Crystal  Symmetry  System  Method  Remark  Result
the gas-phase reaction LaCp3(AsH3) → LaCp3 + AsH3  -  -  PBE0-D3(BJ)  -  La-As internuclear distance to the outgoing ligand in the undissociated reactant 3.178 Å; total Wiberg-Mayer bond order to the leaving ligand 0.38; relaxed force constant of the cleaved bond, before cleavage 34 N/m; sum of Bader atomic charges over the leaving ligand in the reactant 0.05 e; De to unrelaxed fragments 53 kJ/mol
a-SiO2 with OH coverage of 4.1 nm⁻²  -  Hf atom (in HfI2; bonded to 2 I, and to 2 O of the surface) of the adsorbed product of the step O-H* + O-HfI3* → (O)2HfI2* + HI (earlier: HfI4 binds at O-H and loses I as HI), surface coverage 0.69 nm⁻²  HSE06 ΔSCF on r2SCAN+rVV10 geometries  its lab check passed, but had no case like this; one small patch, and a learned potential made the glass; the surface is metastable, as it has a lower form; its calibration, in a metal, may not carry over; the product may have lower forms; less sure for a transition metal in a compound  Hf 4f7/2 core ionization energy (relative to the vacuum level of the surface with no adsorbate, calibrated using one experimental peak) 22.93 eV
half-Heusler MgPdSb  -  no grain boundaries, completely diffuse surface scattering, orientation average  PBEsol + a Boltzmann size-effect model  not checked against measurements; its bulk resistivity comes from a calculation that missed its lab check  electrical resistivity as a 5 nm thin film at 295 K 20.5 uOhm cm; electrical resistivity as a 10 nm thin film at 295 K 15.3 uOhm cm; electrical resistivity as a 20 nm thin film at 295 K 12.5 uOhm cm; electrical resistivity as a 50 nm thin film at 295 K 10.8 uOhm cm
the bcc W(001) / 8.3 O atoms per nm² / bcc W(001) junction  -  listed from the bottom up, close-packed rows parallel  r2SCAN  an idealized interface; a lower structure may exist  average net charge of the interlayer's oxygen atoms from Bader partitioning -1.18 e; shortest O–W interatomic distance 1.99 Å
isolated Mn atom adsorbed on the basal plane of single-layer 1T-HfS2  -  -  r2SCAN+rVV10  may depend on the cell and k-mesh  shortest distance to an S atom at the transition state of the lowest-barrier hop 2.24 Å; Δz from the clean surface's topmost atom, at the saddle point of the hop with the lowest activation energy 1.09 Å; Bader charge at the saddle point of the lowest-barrier hop 0.96 e; absolute Hirshfeld spin moment of the adatom at the saddle point of the easiest hop 4.14 μB
pristine Ru(0001)  -  (tert-butylimido)tris(dimethylamido)tantalum adsorbed on a full inhibitor layer of (dimethylamino)trimethylsilane (bound by SiMe3(NMe2) → SiC5H14N* + ½ H2; 1.9 per nm²), less one molecule per cell,, supercell area of 1.57 nm²  rev-vdW-DF2//r2SCAN+rVV10  not checked against measurements  adsorption energy for molecular (undissociated) adsorption, negative if favorable -1.75 eV
gaseous Zn(C2H4)(C2H5)  -  -  ωB97X-D3(BJ)  -  molecular dipole moment 0.28 D
clean Si(001)-2×1  -  reaction SiH3Cl(g) → SiH2Cl* + H* (dissociative adsorption) at neighbouring atoms of two dimers in one row (bare Ge and bare Ge), 2.36 nm² cell  r2SCAN+rVV10  -  d(Si–Ge) at the TS (bond formed) 2.68 Å; d(H–Ge) at the TS (bond formed) 1.79 Å; TS bond length of the Si–H bond that is cleaved 1.70 Å; lower limit of the transition-state imaginary frequency 119 cm^-1
bcc Mo  -  Zr_Mo–Va_Mo complex, lowest-energy state along the hop path  RPBE  the same calculation in PBEsol missed its lab check  relaxation volume -0.3 Å³
Si DB backed by three C atoms near the 4H-SiC(0001)/Al2O3 interface  -  0.9 Å into the 4H-SiC from interface 1, the Si face, (0001), of 4H-SiC against Al2O3, total charge +1, reaction: among the atoms of Si-H + H in a bond of the channel, a step that breaks C-H, Si-H and Al-O and forms O-H  r2SCAN  one path at one site in one model; a more direct path may be much lower; only H's modes are counted; not checked against measurements  ZPE(TS) − ZPE(initial state), H isotope -0.104 eV; zero-point vibrational energy (ZPVE) correction to the forward barrier height, deuterium case -0.074 eV; ΔZPE of the reverse barrier with hydrogen -0.154 eV; zero-point energy correction to the reverse barrier for deuterium -0.109 eV; ZPE correction to the reaction energy (H) 0.050 eV; zero-point vibrational energy (ZPVE) correction to the energy of reaction, deuterium case 0.035 eV
o-HfO2  Pca2_1, orthorhombic  C_O–Ti_Hf complex, ground-state structure at each charge state q  DD-r2SCAN  the pair may not be bound; not checked against measurements  relaxation volume for q = -3, EF at the VBM 11.1 Å³; V_rel (q = -3, EF = CBM) 5.7 Å³
Si(111), with one Cl on each top Si atom, after replacing 2.6 Cl per nm² by F  -  reaction Cl(surface) + 1/2 F2(g) → F(surface) + 1/2 Cl2(g), 1.15 nm² cell  r2SCAN+rVV10  this method missed its lab check on metals  average reaction energy from zero to this coverage -2.03 eV
gas-phase addition reaction of MoO2I2 with SiH4 giving Mo(SiH3O)(OH)I2  -  -  r2SCAN-D4//ωB97X-D3(BJ)  not checked against measurements  298 K activation enthalpy for the singlet channel measured from the separated-reactant asymptote 155.1 kJ/mol
asymmetric 52.2° grain boundary (3 -4 0)/(2 -11 10) (Σ75) in CsCl-type NiAl  -  -  r2SCAN  may depend on the cell's size  site-to-nucleus distance of the largest interstitial site 2.07 Å
interstitial O at the metastable form of the Σ5 (310)[001] symmetric tilt grain boundary in θ-CuAl2  -  one impurity atom per 0.91 nm²  PBEsol  not checked against measurements; a lower structure may exist  solute-induced change in the work of separation per solute atom in the Rice-Wang model, solute staying where cleavage leaves it (negative = embrittling) -0.11 eV
outward H diffusion at Rh(111)  -  1.8 H atoms/nm², from the lowest-energy site at a depth of 2.15–4.3 Å to the lowest-energy site within 2.15 Å below the surface  r2SCAN+rVV10 on rescaled rev-vdW-DF2 geometries  the slab may have a lower magnetic state  Ea (overall, without ZPE) 0.47 eV